Formula & System & Functional & net spin magnetic moment μs [Bohr magnetons] \\
\hline
one H guest atom on suspended monolayer graphene with a V2 vacancy in which the 4 rim carbons are replaced by O & as landed & HSE06-D3(BJ) on r²SCAN+rVV10 geometries & 1 \\